TASK gives N_i near the SiO₂/Si₃N₄ interface (1.1 Å deep in a-SiO₂ from interface 2, 1 N + 1 Si bonded in charge state +1, 3 Si bonded in charge state -3) (remark: one site in one model; shallow levels aren't counted; includes a wider rearrangement of the stack; the defect moves or rebonds away from this site) a stable charge state at the VBM of amorphous Si₃N₄ of -1 e and a stable charge q with the Fermi energy at the amorphous Si₃N₄ conduction-band edge of -3 e.